First-principles data

Formula & Symmetry & System & Method & Remark & Isotropic ⁴³Ca hyperfine coupling a [MHz] & Anisotropic ⁴³Ca hyperfine constant b (A∥ = a + 2b) [MHz] \\
\hline
wurtzite AlN & P63mc & C on N's site next to Ca on Al's site, charge +1, spin 1/2, about Cs symmetry, nucleus: Ca with 3 N at 2.17 to 2.23 Å and 1 C at 2.31 Å, part of the defect, 2.23 Å from the atom with the most spin & DD-PBE0 on HSE06 geometries & this charge is never the stable one; rough, as it's sensitive to the k-mesh; the isotropic part lacks core polarization & -15.3 & -7.04 \\
α-aluminum(III) oxide & - & C–Ca complex (C_Al–Ca_Al), charge -1, spin 1/2, about C1 symmetry, nucleus: Ca with 6 O at 2.06 to 2.37 Å, part of the defect, 3.18 Å from the atom with the most spin & PBEsol on HSE06 geometries & the isotropic part lacks core polarization & -2.32 & -0.44 \\
wurtzite GaN & P63mc & Ca on Ga's site next to In on Ga's site, charge 0, spin 1/2, about C1 symmetry, nucleus: Ca with 4 N at 2.20 to 2.26 Å, part of the defect, 2.26 Å from the atom with the most spin & PBEsol on HSE06 geometries & the isotropic part lacks core polarization & 4.28 & -4.64 \\